DFT results

When Sn-site As (As_Sn) in a sheet of SnAc2At2 (1 of 7 replaced) is calculated with GGA-PBEsol, the calculated gap between filled and empty levels is 0.000 eV.

We ran HSE on Mn-site Ag (Ag_Mn) (next to 4 Al and 4 Mn) in cubic AlCoMn2 (space group F-43m) (6.25% Ag doping) (remark: doubtful: the moment doesn't fit the electron count, so bands are partly filled on this k-mesh) and found that its calculated gap between filled and empty levels is 0.000 eV, its net spin moment of the cell is 63.74 μB and its largest spin moment on one atom is 3.819 μB.

When Si substituting for In in CuAu-ordered CuInS2 (space group P-4m2) (1 in 8) is calculated with LDA, the calculated gap between filled and empty levels is 0.000 eV.

We ran HSE on O-site N (N_O) in hexagonal YFrO2 (space group P63/mmc) (1 of 16 replaced) and found that its calculated gap between filled and empty levels is 1.958 eV, its net spin moment of the cell is 1 μB and its largest spin moment on one atom is 0.782 μB.